{"compound": "monoclinic KBiO2", "space_group": "C2/c", "system": "gap: HSE06, wavelength: 589, thickness: 500", "method": "r2SCAN with independent particles and HSE06's gap", "spread of the onset of absorption between polarisations [eV]": 0.42, "absorption coefficient at 589 nm [per μm]": 0.00, "limiting solar efficiency of a film 500 nm thick [%]": 1.9, "electronic permittivity by independent particles": 3.94, "Abbe number": 17.3}
{"compound": "benitoite-type BaSi4O9", "system": "gap: G0W0, wavelength: 193, thickness: 500", "method": "r2SCAN with independent particles and G0W0's gap", "spread of the onset of absorption between polarisations [eV]": 0.01, "absorption coefficient at 193 nm [per μm]": 0.00, "limiting solar efficiency of a film 500 nm thick [%]": 0.0, "electronic permittivity by independent particles": 2.52, "Abbe number": 103.8}
{"compound": "monoclinic Zr3TiMo8O32", "space_group": "C2", "system": "gap: own, wavelength: 589, thickness: 500", "method": "r2SCAN with independent particles and r2SCANh's gap", "spread of the onset of absorption between polarisations [eV]": 0.13, "absorption coefficient at 589 nm [per μm]": 0.00, "limiting solar efficiency of a film 500 nm thick [%]": 0.0, "electronic permittivity by independent particles": 5.04, "Abbe number": 20.4}
{"compound": "rhombohedral ScSbTe3", "space_group": "R3m", "system": "gap: HSE06, wavelength: 589, thickness: 500", "method": "r2SCAN with independent particles and HSE06's gap", "spread of the onset of absorption between polarisations [eV]": 0.00, "absorption coefficient at 589 nm [per μm]": 47.49, "limiting solar efficiency of a film 500 nm thick [%]": 28.4, "electronic permittivity by independent particles": 17.99}
{"compound": "monoclinic Ag2In2SeS3", "space_group": "C2", "system": "gap: HSE06, wavelength: 589, thickness: 500", "method": "r2SCAN with independent particles and HSE06's gap", "spread of the onset of absorption between polarisations [eV]": 0.22, "absorption coefficient at 589 nm [per μm]": 6.34, "limiting solar efficiency of a film 500 nm thick [%]": 30.2, "electronic permittivity by independent particles": 6.41}
{"compound": "orthorhombic Y2TiO5", "space_group": "Pnma", "system": "gap: HSE06, wavelength: 589, thickness: 500", "method": "r2SCAN with independent particles and HSE06's gap", "spread of the onset of absorption between polarisations [eV]": 0.29, "absorption coefficient at 589 nm [per μm]": 0.00, "limiting solar efficiency of a film 500 nm thick [%]": 0.0, "electronic permittivity by independent particles": 3.86, "Abbe number": 38.2}
{"compound": "trigonal LiMgAlF6", "space_group": "P321", "system": "gap: HSE06, wavelength: 589, thickness: 500", "method": "r2SCAN with independent particles and HSE06's gap", "spread of the onset of absorption between polarisations [eV]": 0.10, "absorption coefficient at 589 nm [per μm]": 0.00, "limiting solar efficiency of a film 500 nm thick [%]": 0.0, "electronic permittivity by independent particles": 1.91, "Abbe number": 145.4}